First-principles data

r2SCAN+rVV10 predicts that Sn2NiF6 [P-3] (spins ferromagnetic) has an E_form of -2.30 eV atom⁻¹.
hybrid DFT (HSE06) gives TiNi2Al5 [Cm] an E_form of -0.39 eV atom⁻¹.
hybrid DFT (HSE06) predicts that K2PbTa2O7 [I4/mmm] has an E_form of -2.43 eV atom⁻¹.
DFT (PBEsol) predicts that tetragonal Cu2O (red copper oxide) [P42/mnm] has an E_form of -0.17 eV atom⁻¹. Experimentally, Cu2O (cuprite, Pn-3m) has a formation enthalpy of -168.6 kJ/mol (298 K).